Computed values

Within GGA-PBEsol, the (110) surface of KBa12Sr3Ir8Ta8O48 (F-43m) is found to have a surface energy per unit area of 1.67 J/m^2.
The (101) surface of VMo7 (P4/mmm) was studied in r²SCAN, where its surface energy per unit area equals 3.32 J/m^2.
Within r²SCAN, the (02-21) surface of In3P6N13 (R3m) is found to have a surface energy per unit area of 1.88 J/m^2.
The (111) surface of CaAgPO4 (Cmcm) was studied in r²SCAN, where its surface energy per unit area equals 0.71 J/m^2.
Within r2SCAN+rVV10, a (01$\bar{1}$8) slab of PaTh$_{3}$C$_{4}$ (R$\bar{3}$m, #166) is found to have a surface energy per unit area of 1.21 J/m^2.
The (0001) surface of NaPbIrI6 (P312) was studied in r²SCAN, where its surface energy per unit area equals 0.01 J/m^2.
Within r2SCAN+rVV10, the (111) surface of Ca4Y2WO8F4 (P-1) is found to have a surface energy per unit area of 0.82 J/m^2.
The (10-11) surface of Nd6Mg3GeSe14 (P3) was studied in r²SCAN (remark: may be polar), where its surface energy per unit area equals 0.66 J/m^2.
A (100) slab of InZr$_{3}$ (Pm$\bar{3}$n, #223) was studied in r²SCAN, where its surface energy per unit area equals 1.70 J/m^2.
Within r²SCAN, a (12$\bar{3}$2) slab of Ta$_{3}$HfCu$_{3}$O$_{12}$ (R$\bar{3}$, #148) is found to have a surface energy per unit area of 1.39 J/m^2.
A (0001) slab of Cu$_{4}$ThLi (P6$_{3}$mc, #186) was studied in r²SCAN, where its surface energy per unit area equals 1.38 J/m^2.
Within r²SCAN, a (012) slab of Zn$_{2}$Ir$_{2}$Sb (Pcca, #54) is found to have a surface energy per unit area of 0.99 J/m^2.
A (311) slab of Sn$_{3}$Ir (Cmce, #64) was studied in r²SCAN, where its surface energy per unit area equals 0.86 J/m^2.
A (310) slab of Al$_{4}$Re$_{24}$Ta (I$\bar{4}$3m, #217) was studied in r²SCAN, where its surface energy per unit area equals 3.16 J/m^2.
Within r²SCAN, a (10$\bar{1}$0) slab of C$_{49}$O (R3m, #160) (remark: may be polar) is found to have a surface energy per unit area of 3.84 J/m^2.
A (102) slab of NbCsTeO$_{6}$ (P4$_{1}$22, #91) was studied in r²SCAN (remark: may be polar), where its surface energy per unit area equals 1.10 J/m^2.